crystal; case; theory; remark; result
fluorinated MgO(111), with 13.1 bridging F per nm²; recoil ejection of F from the surface, outermost surface F, 3-fold coordinated to Mg, one run after a 9.176 eV kick straight out along the normal, lateral cell area 0.91 nm², 0 K; r2SCAN molecular dynamics; the fragment may still share charge with the slab where its flight was stopped; "kinetic energy of F along the surface normal at t = 5.68 fs 8.20 eV; kinetic energy of F along the surface normal at t = 11.91 fs 6.32 eV; kinetic energy of F along the surface normal at t = 17.83 fs 4.84 eV; kinetic energy of F along the surface normal at t = 26.1 fs 3.43 eV; kinetic energy of F along the surface normal at t = 35.95 fs 2.42 eV; kinetic energy of F along the surface normal at t = 45.47 fs 1.92 eV"
initially bare TiN(100), then modified (N replaced by 3 F: 5.6 per nm²); recoil ejection of F from the surface, kick along the outward normal to the F atom, which has 1 F-Ti bond to the surface and lies 0.02 Å below the highest atom, 0.71 nm² cell at 0 K, one trajectory after a recoil of 8.328 eV; r2SCAN molecular dynamics; the fragment may still share charge with the slab where its flight was stopped; "kinetic energy of F along the surface normal at t = 54.48 fs 2.08 eV; kinetic energy of F along the surface normal at t = 66.41 fs 1.88 eV"